Computed values

PBEsol gives Si: the Si(001) surface with 1 C, 2 Si and 2 H added, structure 3e83ef an energy change from the start of -1.97 eV.